GFN1-xTB (tight binding) gives Ga5P2As3 [R3m, No. 160] ((0001) in-plane biaxial strain of -3%) a strain energy of 18.69 meV per atom and an average of the two in-plane principal stresses (tension taken as positive) of -4.505 GPa. r²SCAN+D3(BJ) predicts that BiSeI [Pnma, No. 62] has an average electron effective mass of 0.31 m0. PBE+U gives BaPbTi2O6 [P4/mmm] a computed direct band gap of 2.375 eV. PBEsol gives Mg4Cd3O7 [Imm2, No. 44] (ε_[010] = -0.5%, uniaxial) an average volume per atom of 13.6 A^3/atom.